Na$_2$ScIrO$_6$ (space group I4/m, no. 87) was studied in HSE06, where its calculated band gap E$_g$ equals 0.00 eV. CaFeF4 (space group I4/mcm) was studied in HSE06, where its calculated band gap E$_g$ equals 4.07 eV. Cs2AgBaBr5 (space group Cmc21) was studied in HSE06, where its calculated band gap E$_g$ equals 4.03 eV. Within r²SCAN, Pd5ZnS (space group P4/mmm) is found to have a calculated band gap E$_g$ of 0.00 eV. Within r²SCAN, Ti$_4$VPd (space group C2/m, no. 12) is found to have a calculated band gap E$_g$ of 0.00 eV. AsBa2Br (space group R-3m) was studied in HSE06, where its calculated band gap E$_g$ equals 1.78 eV. Within HSE06, Sb$_3$O$_2$F$_5$ (space group P2/c, no. 13) is found to have a calculated band gap E$_g$ of 4.91 eV. KPuVBr$_6$ (space group P$\bar{3}$1c, no. 163) was studied in HSE06, where its calculated band gap E$_g$ equals 2.71 eV. Within HSE06, Ga$_2$SnF$_8$ (space group P$\bar{3}$m1, no. 164) is found to have a calculated band gap E$_g$ of 3.88 eV. Within r²SCAN, Sc$_4$AsSe$_4$ (space group I4/m, no. 87) is found to have a calculated band gap E$_g$ of 0.00 eV. Within HSE06, BaEr$_2$CoO$_5$ (space group Immm, no. 71) (remark: 4f levels left out) is found to have a calculated band gap E$_g$ of 3.22 eV. Within HSE06, AuSn$_2$Bi (space group Cmcm, no. 63) is found to have a calculated band gap E$_g$ of 0.00 eV. Within HSE06, SnTa$_3$Se$_6$ (space group P6$_3$/mcm, no. 193) is found to have a calculated band gap E$_g$ of 0.00 eV. CuMnBr$_3$ (space group P2$_1$/m, no. 11) was studied in HSE06, where its calculated band gap E$_g$ equals 3.30 eV. Y4Zr3O12 (space group P-1) was studied in HSE06, where its calculated band gap E$_g$ equals 5.83 eV. Cl7IrK3 (space group Cm) was studied in HSE06, where its calculated band gap E$_g$ equals 1.29 eV. Within HSE06, Cs$_4$RbNaAs$_2$ (space group P$\bar{6}$m2, no. 187) is found to have a calculated band gap E$_g$ of 0.42 eV. Na$_3$LiCr$_2$S$_6$ (space group C2/m, no. 12) was studied in HSE06, where its calculated band gap E$_g$ equals 0.00 eV. TlUCl6 (space group C2/m) was studied in r2SCAN+U, where its calculated band gap E$_g$ equals 2.43 eV. CdNi$_2$F$_6$ (space group P4$_2$/mnm, no. 136) was studied in HSE06, where its calculated band gap E$_g$ equals 5.34 eV. La$_2$AuS$_4$ (space group P2$_1$/c, no. 14) was studied in r²SCAN, where its calculated band gap E$_g$ equals 1.92 eV. Ag$_2$Mg$_3$Br$_8$ (space group C2/m, no. 12) was studied in HSE06, where its calculated band gap E$_g$ equals 4.18 eV. Within HSE06, Sr3GeS4 (space group Pmmm) is found to have a calculated band gap E$_g$ of 2.25 eV. potassium fluorochromate (KCrO$_3$F) (space group P1, no. 1) was studied in HSE06, where its calculated band gap E$_g$ equals 4.29 eV.